{"compound": "AgVGe", "space_group": "No. 129", "method": "r2SCAN", "ρ_calc [g/cc]": 7.824, "mean distance to the closest neighbouring atom [Å]": 2.593, "a [Å]": 3.888, "c-axis length [Å]": 6.500, "⟨d⟩ from the Ag site to its 9 NNs [Å]": 2.836}
{"compound": "CsBe4As3", "space_group": "No. 123", "method": "r2SCAN", "ρ_calc [g/cc]": 4.324, "mean distance to the closest neighbouring atom [Å]": 2.456, "a [Å]": 3.811, "c-axis length [Å]": 10.41, "⟨d⟩ from the Be site to its 9 NNs [Å]": 2.559}
{"compound": "NaTaAs2", "space_group": "No. 122", "method": "HSE06", "ρ_calc [g/cc]": 4.979, "mean distance to the closest neighbouring atom [Å]": 2.586, "a [Å]": 6.589, "c-axis length [Å]": 10.87, "⟨d⟩ from the Na site to its 4 NNs [Å]": 2.987}
{"compound": "MgZnHg2SeTe3", "space_group": "No. 25", "method": "HSE06", "ρ_calc [g/cc]": 6.247, "mean distance to the closest neighbouring atom [Å]": 2.670, "a [Å]": 4.472, "unit cell dimension b [Å]": 9.030, "c-axis length [Å]": 6.270, "⟨d⟩ from the Mg site to its 4 NNs [Å]": 2.775}
{"compound": "Sr5Te3SSe", "space_group": "No. 8", "method": "PBEsol", "ρ_calc [g/cc]": 4.723, "mean distance to the closest neighbouring atom [Å]": 3.135, "a [Å]": 15.07, "unit cell dimension b [Å]": 4.504, "c-axis length [Å]": 11.09, "angle β between the conventional lattice vectors a and c [degrees]": 119.5}
{"compound": "InScO3", "space_group": "R3c", "method": "r2SCAN", "ρ_calc [g/cc]": 5.601, "mean distance to the closest neighbouring atom [Å]": 2.084, "a [Å]": 5.425, "c-axis length [Å]": 14.50, "⟨d⟩ from the In site to its 6 NNs [Å]": 2.202}
{"compound": "CaAg2Sn", "space_group": "No. 123", "method": "r2SCAN", "ρ_calc [g/cc]": 7.007, "mean distance to the closest neighbouring atom [Å]": 3.114, "a [Å]": 4.595, "c-axis length [Å]": 4.204, "⟨d⟩ from the Ag site to its 8 NNs [Å]": 3.114}
{"compound": "La4Ni3PtSi4", "space_group": "No. 5", "method": "r2SCAN", "ρ_calc [g/cc]": 6.885, "mean distance to the closest neighbouring atom [Å]": 2.610, "a [Å]": 5.956, "unit cell dimension b [Å]": 14.13, "c-axis length [Å]": 5.957, "angle β between the conventional lattice vectors a and c [degrees]": 90.87}
{"compound": "AuAl", "space_group": "P6/mmm", "lab value": "AuAl (distorted MnP (B31) type, P21/m): density 11 g/cm³ (X-ray density, Guinier X-ray diffraction)", "method": "r2SCAN", "ρ_calc [g/cc]": 9.659, "mean distance to the closest neighbouring atom [Å]": 2.702, "a [Å]": 5.566, "c-axis length [Å]": 4.306, "⟨d⟩ from the Au site to its 10 NNs [Å]": 2.744}
{"compound": "BaTa2O6", "space_group": "No. 123", "lab value": "BaTa2O6 (hexagonal, P6/mmm): density 7.65 g/cm³ (experimental density)", "method": "PBEsol", "ρ_calc [g/cc]": 7.808, "mean distance to the closest neighbouring atom [Å]": 2.064, "a [Å]": 3.964, "c-axis length [Å]": 8.056, "⟨d⟩ from the Ba site to its 12 NNs [Å]": 2.785}
{"compound": "AgCu3Pt2", "space_group": "No. 156", "method": "r2SCAN", "ρ_calc [g/cc]": 13.75, "mean distance to the closest neighbouring atom [Å]": 2.604, "a [Å]": 2.719, "c-axis length [Å]": 12.99, "⟨d⟩ from the Pt site to its 12 NNs [Å]": 2.717}
{"compound": "NbCu", "space_group": "No. 123", "method": "r2SCAN", "ρ_calc [g/cc]": 8.791, "mean distance to the closest neighbouring atom [Å]": 2.744, "a [Å]": 2.744, "c-axis length [Å]": 3.925, "⟨d⟩ from the Cu site to its 12 NNs [Å]": 2.754}